First-principles data

DFT-HSE06 run on La- and Ta-codoped o-HfO2 (Pca2₁), La at 6.25% and Ta at 6.25% of the cation sublattice, stress-free, one quasi-random Hf28La2Ta2O64 cell, single domain, axis 1 the long one and 3 along the polarization as counted from fluorite (remark: not checked against measurements) finished: stiffness matrix element C11 = 334 GPa, stiffness matrix element C22 = 402 GPa, stiffness matrix element C33 = 390 GPa, stiffness matrix element C23 = 133 GPa, stiffness matrix element C13 = 98 GPa, stiffness matrix element C12 = 132 GPa
r2SCAN+rVV10 run on Ca-substituted polar orthorhombic Hf0.5Zr0.5O2 with Ca on 3.12% of cation sites and 1.56% of the O sites vacant to compensate it, (001) film at -3% biaxial strain, one quasi-random Zr16Hf15CaO63 cell, single domain, axis 1 the long one and 3 along the polarization as counted from fluorite (remark: not checked against measurements) finished: stiffness matrix element C11 = 460 GPa, stiffness matrix element C22 = 387 GPa, stiffness matrix element C33 = 430 GPa, stiffness matrix element C23 = 160 GPa, stiffness matrix element C13 = 154 GPa, stiffness matrix element C12 = 222 GPa
DFT-HSE06 run on wurtzite-structure AlN with 4.17% of its cation sites occupied by B, stress-free, one quasi-random Al46B2N48 cell, single domain (remark: not checked against measurements) finished: stiffness matrix element C11 = 415 GPa, stiffness matrix element C12 = 143 GPa, stiffness matrix element C13 = 112 GPa, stiffness matrix element C33 = 390 GPa, stiffness matrix element C44 = 125 GPa
DFT (LDA) run on wurtzite Al0.75Sc0.25N doped with Hf (12.5% of cation sites), charge-compensated by cation vacancies (4.17% of cation sites), stress-free, one quasi-random Al28Sc12Hf6N48 cell, single domain (remark: not checked against measurements) finished: stiffness matrix element C11 = 284 GPa, stiffness matrix element C12 = 168 GPa, stiffness matrix element C13 = 134 GPa, stiffness matrix element C33 = 171 GPa, stiffness matrix element C44 = 112 GPa
DFT-PBEsol run on polar orthorhombic (Pca21) ZrO2 with Ba on 9.38% of the cation sites and compensating vacancies on 4.69% of the O sites, stress-free, one quasi-random Zr29Ba3O61 cell, single domain, axis 1 the long one and 3 along the polarization as counted from fluorite (remark: not checked against measurements; the polar phase is strongly distorted) finished: stiffness matrix element C11 = 267 GPa, stiffness matrix element C22 = 300 GPa, stiffness matrix element C33 = 315 GPa, stiffness matrix element C23 = 109 GPa, stiffness matrix element C13 = 97 GPa, stiffness matrix element C12 = 109 GPa
DFT-PBEsol run on polar orthorhombic (Pca21) ZrO2 with Ba on 3.12% of the cation sites and compensating vacancies on 1.56% of the O sites, (111) film at +3% biaxial strain, one quasi-random Zr31BaO63 cell, single domain, axis 1 the long one and 3 along the polarization as counted from fluorite (remark: not checked against measurements) finished: stiffness matrix element C11 = 216 GPa, stiffness matrix element C22 = 312 GPa, stiffness matrix element C33 = 320 GPa, stiffness matrix element C23 = 91 GPa, stiffness matrix element C13 = 51 GPa, stiffness matrix element C12 = 69 GPa
DFT (LDA) run on wurtzite-structure Al0.75Sc0.25N with 8.33% of its cation sites occupied by La, (0001) film at -3% biaxial strain, one quasi-random Al32Sc12La4N48 cell, single domain (remark: not checked against measurements) finished: stiffness matrix element C11 = 283 GPa, stiffness matrix element C12 = 168 GPa, stiffness matrix element C13 = 126 GPa, stiffness matrix element C33 = 263 GPa, stiffness matrix element C44 = 61 GPa
DFT-HSE06 run on wurtzite-structure Al0.67Sc0.33N with 2.08% of its cation sites occupied by Y, stress-free, one quasi-random Al31Sc16YN48 cell, single domain (remark: not checked against measurements) finished: stiffness matrix element C11 = 308 GPa, stiffness matrix element C12 = 148 GPa, stiffness matrix element C13 = 134 GPa, stiffness matrix element C33 = 203 GPa, stiffness matrix element C44 = 103 GPa
DFT (LDA) run on wurtzite ZnO with Sn on 4.17% of the cation sites and compensating vacancies on 4.17% of the cation sites, stress-free, one quasi-random Zn44Sn2O48 cell, single domain (remark: not checked against measurements; the gap is narrow, which makes responses unsure) finished: stiffness matrix element C11 = 192 GPa, stiffness matrix element C12 = 120 GPa, stiffness matrix element C13 = 101 GPa, stiffness matrix element C33 = 178 GPa, stiffness matrix element C44 = 37 GPa
DFT-PBEsol run on polar Pca2₁ orthorhombic ZrO2, (111) film at +3% biaxial strain, single domain, axis 1 the long one and 3 along the polarization as counted from fluorite (remark: not checked against measurements) finished: stiffness matrix element C11 = 238 GPa, stiffness matrix element C22 = 343 GPa, stiffness matrix element C33 = 349 GPa, stiffness matrix element C23 = 101 GPa, stiffness matrix element C13 = 59 GPa, stiffness matrix element C12 = 75 GPa
DFT-HSE06 run on wurtzite-structure AlN with 4.17% of its cation sites occupied by Sb, stress-free, one quasi-random Al46Sb2N48 cell, single domain (remark: not checked against measurements) finished: stiffness matrix element C11 = 384 GPa, stiffness matrix element C12 = 138 GPa, stiffness matrix element C13 = 104 GPa, stiffness matrix element C33 = 363 GPa, stiffness matrix element C44 = 104 GPa
DFT (LDA) run on wurtzite-structure GaN with 4.17% of its cation sites occupied by Yb, stress-free, one quasi-random Ga46Yb2N48 cell, single domain (remark: not checked against measurements) finished: stiffness matrix element C11 = 347 GPa, stiffness matrix element C12 = 138 GPa, stiffness matrix element C13 = 107 GPa, stiffness matrix element C33 = 376 GPa, stiffness matrix element C44 = 90 GPa
DFT-HSE06 run on Zn-Ge co-doped wurtzite AlN with 8.33% Zn and 8.33% Ge on the cation sites, stress-free, one quasi-random Al40Zn4Ge4N48 cell, single domain (remark: not checked against measurements) finished: stiffness matrix element C11 = 389 GPa, stiffness matrix element C12 = 137 GPa, stiffness matrix element C13 = 106 GPa, stiffness matrix element C33 = 373 GPa, stiffness matrix element C44 = 114 GPa
r2SCAN+rVV10 run on Mg- and Nb-codoped o-ZrO2 (Pca2₁), Mg at 3.12% and Nb at 6.25% of the cation sublattice, stress-free, one quasi-random Zr29Nb2MgO64 cell, single domain, axis 1 the long one and 3 along the polarization as counted from fluorite (remark: not checked against measurements) finished: stiffness matrix element C11 = 358 GPa, stiffness matrix element C22 = 379 GPa, stiffness matrix element C33 = 368 GPa, stiffness matrix element C23 = 121 GPa, stiffness matrix element C13 = 101 GPa, stiffness matrix element C12 = 136 GPa
DFT-PBEsol run on Er-substituted polar orthorhombic Hf0.5Zr0.5O2 with Er on 6.25% of cation sites and 1.56% of the O sites vacant to compensate it, stress-free, one quasi-random Hf15Zr15Er2O63 cell, single domain, axis 1 the long one and 3 along the polarization as counted from fluorite (remark: not checked against measurements) finished: stiffness matrix element C11 = 362 GPa, stiffness matrix element C22 = 372 GPa, stiffness matrix element C33 = 368 GPa, stiffness matrix element C23 = 126 GPa, stiffness matrix element C13 = 116 GPa, stiffness matrix element C12 = 147 GPa
DFT-HSE06 run on polar orthorhombic (Pca21) ZrO2 with Gd on 3.12% of the cation sites, Sc on 3.12% of the cation sites and compensating vacancies on 1.56% of the O sites, stress-free, one quasi-random Zr30GdScO63 cell, single domain, axis 1 the long one and 3 along the polarization as counted from fluorite (remark: not checked against measurements) finished: stiffness matrix element C11 = 336 GPa, stiffness matrix element C22 = 389 GPa, stiffness matrix element C33 = 389 GPa, stiffness matrix element C23 = 130 GPa, stiffness matrix element C13 = 102 GPa, stiffness matrix element C12 = 133 GPa